Calculations on C diffusion in bulk Rh with rev-vdW-DF2 (remark: the same calculation in r2SCAN missed its lab check) yield an energy of substitutional C relative to the lowest-energy C configuration there of 1.45 eV and an interstitial carbon energy relative to the most stable carbon state there of 0.00 eV.
Calculations on a C atom (in C6H14N; bonded to H, N and 2 C; C-N 1.48 Å, C-C 1.53 Å) of the adsorbed product of the step SiH3* → SiH2* + H* (earlier: SiH3(NiPr2) dissociates at its bond to NiPr2) on clean anatase-TiO2(101) slab (coverage 0.86 per nm²) with r2SCAN on r2SCAN+rVV10 geometries (remark: the product may have lower forms) yield a net Bader charge of the carbon atom in the ground state of 0.38 e, a net Bader charge of the core-ionized carbon atom, core-hole charge included of -0.70 e and a number of electrons gained by the adsorbate on core-hole formation from Bader analysis, which overestimates the charge transfer of 0.26.
With PBEsol (partly with r2SCAN force constants) + T-matrix, we obtain for Sb_Ga in monoclinic gallium(III) oxide (octahedral Ga site, charge +2) (remark: not checked against measurements; the defect's scattering is probably a little low; a charged defect's resonance can depend on the cell's size) a frequency of the lowest phonon-scattering resonance, sharp or broad, determined from scattering phase shifts of 4.4 THz.
With HSE, we obtain for Cd on B's site beside a vacancy of N in free-standing monolayer h-BN (remark: depends on the cell's size; not checked against measurements) a formation energy when neutral (from hcp Cd, α-B and N2 gas) of 9.65 eV.
With optB88-vdW//rev-vdW-DF2, we obtain for CN/η2-CuAl(001) (Al/Cu-terminated, b < c < a setting) (1.23 nm² cell) (remark: not checked against measurements; the surface itself rearranges; at best metastable in rev-vdW-DF2; may be far too high, as forms that rebuild the surface were set aside) an average formation energy ΔE_form per adsorbed species at 8.1 adsorbates/nm², with gaseous CH4, NH3 and H2 as references of 2.27 eV and an average formation energy ΔE_form per adsorbed species at 10.6 adsorbates/nm², with gaseous CH4, NH3 and H2 as references of 2.63 eV.
Calculations on the aqueous reaction HF + SiF3(CH2Cl) → CH3Cl + SiF4 (undissociated molecules at 1 mol/L in pure water, no explicit solvent) with ωB97M-V/C-PCM//B3LYP-D4 (remark: checked against only a few measurements) yield a reaction free energy at 25 °C of -127.8 kJ/mol.
With binary-encounter-Bethe (BEB) theory on G0W0 levels//ωB97X-D3(BJ), we obtain for gaseous CH3CCl3 (name: 1,1,1-trichloroethane) (remark: this method missed its lab check) a peak total electron-impact ionisation cross-section of 15.0 Å².
With r2SCAN+rVV10, we obtain for the reaction AlMe2(OiPr) → AlMe(OiPr)* + Me* (dissociative adsorption) on pristine Cu(111) surface (0.88 nm² cell) (remark: not checked against measurements) an adsorption energy prior to reaction, negative for binding of -1.56 eV and a reaction energy from separated reactants to product of -1.48 eV.
With r2SCAN+rVV10, we obtain for an unsupported (100) nanosheet comprising 8 cationic layers of t-Hf0.5Zr0.5O2 (P42/nmc) (indexed on a 3.6 × 3.6 × 5.2 Å cell, Hf and Zr in alternate planes, with 1 HCl taken up on each face per 37 Å² cell) (remark: not checked against measurements) a vertical distance from cation layer 1 to cation layer 2, counted from the surface and averaged over the upper and lower faces of 1.453 Å, a vertical distance from cation layer 2 to cation layer 3, counted from the surface and averaged over the upper and lower faces of 2.038 Å, a vertical distance from cation layer 3 to cation layer 4, counted from the surface and averaged over the upper and lower faces of 1.645 Å and a vertical distance from cation layer 4 to cation layer 5, counted from the surface and averaged over the upper and lower faces of 1.927 Å.
With rev-vdW-DF2, we obtain for the bond-breaking step that turns adsorbed SiF3N(CH3)2 into adsorbed SiF2N(CH3)2 plus fluorine adatom on Co/Si-terminated CoSi2(110) (remark: this method missed its lab check; the saddle is mainly another motion than the bond's breaking) an intrinsic activation energy of the surface step, from the adsorbed reactant of 0.56 eV and a transition-state level on the energy profile, with the gas-phase reactant as zero of -0.02 eV.
Calculations on the gas-phase protolysis In(CH3O)2Cl + CH3OH → In(CH3O)3 + HCl with CCSD(T)//ωB97X-D3(BJ) yield an enthalpy of reaction at 298 K of 87.5 kJ/mol.
With ωB97M-V//r2SCAN+rVV10, we obtain for the reaction CH3* → CH2* + H* (decomposition of an adsorbed fragment; the group's H moves to a surface Si atom that is bonded to its site) at the two atoms of one dimer (Si-CH3 and bare Si) on otherwise H-covered 3C-SiC(001)-2×1 (1.52 nm² cell) (remark: r2SCAN+rVV10 missed its lab check on barriers) an activation energy Ea of 2.49 eV and an activation energy of the reverse reaction of 1.93 eV.